compound  space group  case  functional  remark  result
ferroelectric LiNbO3  R3c  K on Li's site  HSE06  a less sure level; the carriers may be the host's own; a charge may not be stable; the host's gap is unsure  (+4/0) transition level above the valence band 1.34 eV; (+4/0) transition level below the conduction band 3.79 eV
ZB indium monophosphide  -  Ru replacing In, μ_tot(q = 0) = 1 μB, μ_tot(q = -1) = 2 μB  HSE06  -  (0/-1) acceptor level above the valence band 1.27 eV; (0/-1) acceptor level below the conduction band 0.08 eV